{"compound": "sapphire (aluminum(III) oxide)", "system": "Pb-for-Al substitution, charge 0, spin 1/2, about C3 symmetry, nucleus: Pb with 6 O at 2.10 to 2.33 Å, part of the defect and with the most spin", "method": "DD-PBE0 on HSE06 geometries", "remark": "the isotropic part lacks core polarization", "isotropic ²⁰⁷Pb hyperfine coupling a [MHz]": 43571, "axial ²⁰⁷Pb hyperfine coupling b (A∥ = a + 2b) [MHz]": 48.1}